{"formula": "WMn5", "sg": "F-43m", "xc": "DFT-r2SCAN", "absorption of a small sphere in water (400 to 700 nm) [μm²/μm³]": 9.5, "absorption of a small sphere in water (700 to 1350 nm) [μm²/μm³]": 2.8}
{"formula": "monoclinic TlFe₂I₈", "sg": "C2/m, No. 12", "xc": "r2SCAN+U+rVV10", "nearest neighbours (Fe–I) [Å]": 2.52, "nearest neighbours (Tl–I) [Å]": 3.13}
{"formula": "tetragonal Fr₃PdH₅", "sg": "P4/mbm, No. 127", "xc": "DFT-r2SCAN", "gap slope with pressure [meV/GPa]": -155, "theoretical gap slope with log volume [eV]": 2.03, "theoretical least direct gap slope with log volume [eV]": 1.77, "hydrostatic bulk modulus [GPa]": 13.1}
{"formula": "K4CaUSi4O14", "sg": "P-4n2", "xc": "DFT-r2SCAN", "mean Bader basin volume (K) [Å³]": 20.7, "mean Bader basin volume (Ca) [Å³]": 11.8, "mean Bader basin volume (U) [Å³]": 14.4, "mean Bader basin volume (Si) [Å³]": 2.8, "mean Bader basin volume (O) [Å³]": 17.7}
{"formula": "triclinic Pd₂Au₂Zn₅", "sg": "P1̄, No. 2", "xc": "DFT-r2SCAN", "permittivity at 633 nm (ε1)": -14, "permittivity at 633 nm (ε2)": 12}
{"formula": "SrLa(AsO4)2", "sg": "I-4", "xc": "DFT-HSE06", "theoretical band gap [eV]": 0.00}
{"formula": "Mn2Pd8Si", "sg": "Immm", "xc": "DFT-r2SCAN", "nearest neighbours (Pd–Si) [Å]": 2.31, "nearest neighbours (Mn–Pd) [Å]": 2.69, "nearest neighbours (Pd–Pd) [Å]": 2.72}
{"formula": "Tl2BaPaCl8", "sg": "Pmmm", "xc": "r2SCAN+rVV10", "nearest neighbours (Pa–Cl) [Å]": 2.72, "nearest neighbours (Ba–Cl) [Å]": 3.09, "nearest neighbours (Tl–Cl) [Å]": 3.09}
{"formula": "tetragonal Ti₂Mn₂CoIrSi₂", "sg": "P4̄m2, No. 115", "xc": "DFT-r2SCAN", "elastic constant (C11) [GPa]": 438, "elastic constant (C12) [GPa]": 156, "elastic constant (C13) [GPa]": 147, "elastic constant (C33) [GPa]": 456, "elastic constant (C44) [GPa]": 140, "elastic constant (C66) [GPa]": 154}
{"formula": "monoclinic C₂₂H₁₈Br₂N₂O₈", "sg": "C2/m, No. 12", "xc": "r2SCAN+rVV10 shifted to the HSE06 gap", "refractive index at 589 nm (at 27° from c)": 1.53, "refractive index at 589 nm (along b)": 1.93, "refractive index at 589 nm (at 29° from a)": 2.03}
{"formula": "monoclinic Hf₃O₃N₂", "sg": "Cm, No. 8", "xc": "r2SCAN with spin–orbit coupling", "valence spin splitting [meV]": 43, "conduction spin splitting [meV]": 0.00}
{"formula": "orthorhombic MnTaNbO₆", "sg": "P2₁2₁2, No. 18", "xc": "r2SCAN+U", "electron density of states mass [m_e]": 10, "effective density of conduction states at 300 K [per cm³]": 8e+20, "distance to the next conduction band of its spin [eV]": 0.00, "distance to the conduction bottom of the other spin [eV]": 0.01, "hole mass [m_e]": 18, "hole density of states mass [m_e]": 9.7}
{"formula": "rhombohedral Mg₂Co₃Si", "sg": "R3̄m, No. 166", "xc": "r2SCAN with spin–orbit coupling", "magnetic anisotropy constant [MJ/m³]": 1.46, "magnetic anisotropy energy [meV per magnetic atom]": 0.24}
{"formula": "Tl2CdBr8", "sg": "C2/m", "xc": "r2SCAN+rVV10", "nearest neighbours (Tl–Br) [Å]": 2.53, "nearest neighbours (Cd–Br) [Å]": 2.77}
{"formula": "tetragonal LaIrP", "sg": "I4₁md, No. 109", "xc": "DFT-r2SCAN", "mean Bader basin volume (La) [Å³]": 20.1, "mean Bader basin volume (Ir) [Å³]": 22.9, "mean Bader basin volume (P) [Å³]": 19.0}
{"formula": "orthorhombic In₂Sn₂Bi₃", "sg": "Cmmm, No. 65", "xc": "r2SCAN+rVV10", "mean Bader charge (In) [e]": 0.17, "mean Bader charge (Sn) [e]": -0.03, "mean Bader charge (Bi) [e]": -0.10}
{"formula": "trigonal Ba₂PtBi₆", "sg": "P3̄m1, No. 164", "xc": "r2SCAN+rVV10", "electrons per atom (filled shells, Bi 6p)": 3.5, "band centre from the Fermi level (filled shells, Bi 6p) [eV]": -2.67}
{"formula": "tetragonal Ag₄IBr₃", "sg": "I4̄2m, No. 121", "xc": "r2SCAN+rVV10", "nearest neighbours (Ag–Br) [Å]": 2.68, "nearest neighbours (Ag–I) [Å]": 2.80}
{"formula": "orthorhombic AgBiSeF₂", "sg": "Cmcm, No. 63", "xc": "DFT-r2SCAN", "gap slope with pressure [meV/GPa]": -1.8, "theoretical gap slope with log volume [eV]": 0.06, "theoretical least direct gap slope with log volume [eV]": -0.20, "hydrostatic bulk modulus [GPa]": 35.4}
{"formula": "orthorhombic scandium(III) telluride", "sg": "Fdd2, No. 43", "xc": "r2SCAN+rVV10", "shear modulus [GPa]": 22.0, "Young's modulus [GPa]": 54.8, "Poisson ratio": 0.25, "density [g/cm³]": 5.13, "hydrostatic bulk modulus [GPa]": 32.9, "universal anisotropy index": 1.8, "experiment": "Sc2Te3 (phase not stated): density = 5.29 g/cm³"}
{"formula": "tetragonal CuGe₂SiP₄", "sg": "I4̄2m, No. 121", "xc": "DFT-r2SCAN", "colour CIELAB (L*)": 67, "colour CIELAB (a*)": 0.00, "colour CIELAB (b*)": -6, "colour CIELAB (C*)": 6}
{"formula": "MgCoGe2O6", "sg": "P-1", "xc": "r2SCAN+U", "bulk modulus [GPa]": 133}
{"formula": "hexagonal Zr₄InSnC₂", "sg": "P6̄m2, No. 187", "xc": "DFT-r2SCAN", "mean interband ε2 from 800 to 2500 nm": 28}
{"formula": "TiAgB", "sg": "R-3m", "xc": "DFT-r2SCAN", "volume [Å³/atom]": 13.2}